Simulation summary

When Ta$_\text{i}$ in monoclinic hafnia in #14 (spin magnetic moments of 1 and 0 μB in charge states +2 and +1, respectively) is calculated with HISS (remark: such barriers missed their lab check, and real ones can be far lower), the classical electron capture barrier at charge +2 from the configuration coordinate diagram is 0.32 eV and the nonradiative electron capture barrier in the Marcus approximation, charge state +2 before capture is 0.25 eV.